LDA run on Ca and Hf co-doped wurtzite GaN (25% and 25% of cation sites, respectively), σ = 0, Ga₂₄Ca₁₂Hf₁₂N₄₈ SQS (one configuration), homogeneous P reversal, wurtzite → h-BN-like → inverted wurtzite (remark: not checked against measurements) finished: activation barrier for ferroelectric switching = 107.8 meV per formula unit, energy difference between the reversed and initial states at fixed dopant positions = -6.5 meV per formula unit, Ps = ΔP/2 along the c axis = 100.0 μC/cm²
HSE06 on r²SCAN+rVV10 geometries run on wurtzite AlN with silicon substituted on 6.25% of cation sites and a compensating cation-vacancy concentration of 2.08% of cation sites, zero stress, single Al₄₄Si₃N₄₈ SQS, lowest-energy unconstrained switching path found, 48 f.u. reversed (remark: not checked against measurements) finished: activation barrier for ferroelectric switching = 67.5 meV per formula unit
r²SCAN run on Mg and Ti co-doped wurtzite GaN (16.7% and 16.7% of cation sites, respectively), σ = 0, Ga₃₂Mg₈Ti₈N₄₈ SQS (one configuration), homogeneous P reversal, wurtzite → h-BN-like → inverted wurtzite (remark: not checked against measurements) finished: activation barrier for ferroelectric switching = 259.7 meV per formula unit, energy difference between the reversed and initial states at fixed dopant positions = 1.2 meV per formula unit, Ps = ΔP/2 along the c axis = 126.9 μC/cm²
LDA run on Pca2₁ Hf₀.₅Zr₀.₅O₂ with 3.12% Ba on cation sites, compensated by vacancies on 1.56% of O sites, stress-free cell, one SQS of composition Zr₁₆Hf₁₅BaO₆₃, uniform +P to -P reversal, polar ↔ spacer layers (remark: not checked against measurements) finished: activation barrier for ferroelectric switching = 60.0 meV per formula unit, energy difference between the reversed and initial states at fixed dopant positions = 29.0 meV per formula unit, Ps = ΔP/2 along the c axis = 51.5 μC/cm²
r²SCAN run on La-doped wurtzite Al₀.₇₅Sc₀.₂₅N with La on 16.7% of cation sites, biaxially strained (-3%) (0001) film, single Al₂₈Sc₁₂La₈N₄₈ SQS, coherent polarization reversal through the layered hexagonal phase (remark: not checked against measurements) finished: activation barrier for ferroelectric switching = 388.8 meV per formula unit, energy difference between the reversed and initial states at fixed dopant positions = -6.5 meV per formula unit, Ps = ΔP/2 along the c axis = 119.7 μC/cm²
LDA run on wurtzite ZnO with Cd on 25% of the cation sites, stress-free, one quasi-random Zn36Cd12O48 cell, lowest unconstrained path found for polarization reversal in 48 formula units (remark: not checked against measurements) finished: activation barrier for ferroelectric switching = 58.6 meV per formula unit
HSE06 on r²SCAN+rVV10 geometries run on orthorhombic Pca2_1 Hf₀.₅Zr₀.₅O₂ with Y and Ti on 6.25% and 3.12% of the cation sites and compensating V_O on 1.56% of the O sites, zero stress, single Zr₁₅Hf₁₄Y₂TiO₆₃ SQS, lowest-energy unconstrained switching path found, 32 f.u. reversed (remark: not checked against measurements) finished: activation barrier for ferroelectric switching = 24.9 meV per formula unit
GGA-PBEsol run on Gd-doped wurtzite GaN with Gd on 8.33% of cation sites, biaxially strained (-1%) (0001) film, single Ga₄₄Gd₄N₄₈ SQS, coherent polarization reversal through the layered hexagonal phase (remark: not checked against measurements) finished: activation barrier for ferroelectric switching = 528.5 meV per formula unit, energy difference between the reversed and initial states at fixed dopant positions = 0.4 meV per formula unit
r²SCAN+rVV10 run on Pca2₁ HfO₂ with 12.5% Fe on cation sites, compensated by vacancies on 3.12% of O sites, zero stress, one Hf₂₈Fe₄O₆₂ SQS supercell, coherent switching path through the t-phase (remark: not checked against measurements) finished: activation barrier for ferroelectric switching = 88.0 meV per formula unit, energy difference between the reversed and initial states at fixed dopant positions = 65.8 meV per formula unit, Ps = ΔP/2 along the c axis = 43.8 μC/cm²
GGA-PBEsol run on Ga-doped wurtzite Al₀.₇₅Sc₀.₂₅N with Ga on 8.33% of cation sites, biaxially strained (-3%) (0001) film, single Al₃₂Sc₁₂Ga₄N₄₈ SQS, coherent polarization reversal through the layered hexagonal phase (remark: not checked against measurements) finished: activation barrier for ferroelectric switching = 509.6 meV per formula unit, energy difference between the reversed and initial states at fixed dopant positions = 4.6 meV per formula unit
r²SCAN run on Ca and Hf co-doped wurtzite GaN (8.33% and 8.33% of cation sites, respectively), zero stress, single Ga₄₀Ca₄Hf₄N₄₈ SQS, lowest-energy unconstrained switching path found, 48 f.u. reversed (remark: not checked against measurements) finished: activation barrier for ferroelectric switching = 88.5 meV per formula unit
HSE06 on r²SCAN+rVV10 geometries run on Cd-doped wurtzite ZnO with Cd on 33.3% of cation sites, σ = 0, Zn₃₂Cd₁₆O₄₈ SQS (one configuration), homogeneous P reversal, wurtzite → h-BN-like → inverted wurtzite (remark: not checked against measurements) finished: activation barrier for ferroelectric switching = 113.9 meV per formula unit
r²SCAN run on polar orthorhombic (Pca21) ZrO2 with Ge on 6.25% of the cation sites and uncompensated vacancies on 1.56% of the O sites, stress-free, one quasi-random Zr30Ge2O63 cell, uniform polarization reversal with oxygen crossing the cation planes, through Pbcm (remark: not checked against measurements) finished: activation barrier for ferroelectric switching = 143.6 meV per formula unit, energy difference between the reversed and initial states at fixed dopant positions = 4.5 meV per formula unit, Ps = ΔP/2 along the c axis = 74.0 μC/cm²
HSE06 on r²SCAN+rVV10 geometries run on B-doped wurtzite AlN with B on 16.7% of cation sites, biaxially strained (0%) (0001) film, single Al₄₀B₈N₄₈ SQS, coherent polarization reversal through the layered hexagonal phase (remark: not checked against measurements) finished: activation barrier for ferroelectric switching = 360.9 meV per formula unit
HSE06 on r²SCAN+rVV10 geometries run on Sc-doped wurtzite GaN with Sc on 33.3% of cation sites, biaxially strained (-3%) (0001) film, single Ga₃₂Sc₁₆N₄₈ SQS, coherent polarization reversal through the layered hexagonal phase (remark: not checked against measurements) finished: activation barrier for ferroelectric switching = 507.7 meV per formula unit
HSE06 on r²SCAN+rVV10 geometries run on Pca2₁ Hf₀.₅Zr₀.₅O₂ with 3.12% Mg on cation sites, compensated by vacancies on 1.56% of O sites, (111) thin film, -1% epitaxial strain, one Zr₁₆Hf₁₅MgO₆₃ SQS supercell, lowest unconstrained path found for ferroelectric switching of 32 f.u. (remark: not checked against measurements) finished: activation barrier for ferroelectric switching = 27.5 meV per formula unit
GGA-PBEsol run on polar orthorhombic (Pca21) Hf0.5Zr0.5O2 with Y on 6.25% of the cation sites, Ga on 6.25% of the cation sites and compensating vacancies on 3.12% of the O sites, stress-free, one quasi-random Hf14Zr14Y2Ga2O62 cell, uniform polarization reversal with the polar and spacer layers swapping roles (remark: not checked against measurements) finished: activation barrier for ferroelectric switching = 47.4 meV per formula unit, energy difference between the reversed and initial states at fixed dopant positions = 41.5 meV per formula unit, Ps = ΔP/2 along the c axis = 39.3 μC/cm²
LDA run on polar Pca2₁ phase of Hf₀.₅Zr₀.₅O₂ doped with N on 3.12% of anion sites and compensated by vacancies on 1.56% of O sites, stress-free cell, one SQS of composition Hf₁₆Zr₁₆O₆₁N₂, uniform +P to -P reversal, polar ↔ spacer layers (remark: not checked against measurements) finished: activation barrier for ferroelectric switching = 63.3 meV per formula unit, energy difference between the reversed and initial states at fixed dopant positions = 36.9 meV per formula unit, Ps = ΔP/2 along the c axis = 54.2 μC/cm²
HSE06 on r²SCAN+rVV10 geometries run on polar orthorhombic (Pca21) Hf0.5Zr0.5O2 with Ge on 6.25% of the cation sites, (001) film at -3% biaxial strain, one quasi-random Hf15Zr15Ge2O64 cell, uniform polarization reversal through the tetragonal structure (remark: not checked against measurements) finished: activation barrier for ferroelectric switching = 67.0 meV per formula unit
r²SCAN run on polar orthorhombic (Pca21) Hf0.5Zr0.5O2 with Ce on 6.25% of the cation sites, (111) film at -1% biaxial strain, one quasi-random Hf15Zr15Ce2O64 cell, lowest unconstrained path found for polarization reversal in 32 formula units (remark: not checked against measurements) finished: activation barrier for ferroelectric switching = 41.5 meV per formula unit
r²SCAN run on Pca2₁ ZrO₂ with 3.12% Be on cation sites, compensated by vacancies on 1.56% of O sites, zero stress, single Zr₃₁BeO₆₃ SQS, lowest-energy unconstrained switching path found, 32 f.u. reversed (remark: not checked against measurements) finished: activation barrier for ferroelectric switching = 20.1 meV per formula unit
GGA-PBEsol run on Pca2₁ Hf₀.₅Zr₀.₅O₂ with 6.25% Sc on cation sites, compensated by vacancies on 1.56% of O sites, zero stress, single Hf₁₅Zr₁₅Sc₂O₆₃ SQS, lowest-energy unconstrained switching path found, 32 f.u. reversed (remark: not checked against measurements; its saddle is one of uniform reversal) finished: activation barrier for ferroelectric switching = 42.0 meV per formula unit
GGA-PBEsol run on Na-substituted wurtzite Zn₀.₆₇Mg₀.₃₃O, 4.17% on cation sites, with 2.08% of O sites vacant to compensate, σ = 0, Zn₃₀Mg₁₆Na₂O₄₇ SQS (one configuration), homogeneous P reversal, wurtzite → h-BN-like → inverted wurtzite (remark: not checked against measurements) finished: activation barrier for ferroelectric switching = 48.2 meV per formula unit, energy difference between the reversed and initial states at fixed dopant positions = 4.8 meV per formula unit, Ps = ΔP/2 along the c axis = 77.4 μC/cm²
HSE06 on r²SCAN+rVV10 geometries run on La-doped wurtzite GaN with La on 16.7% of cation sites, biaxially strained (+1%) (0001) film, single Ga₄₀La₈N₄₈ SQS, coherent polarization reversal through the layered hexagonal phase (remark: not checked against measurements) finished: activation barrier for ferroelectric switching = 421.2 meV per formula unit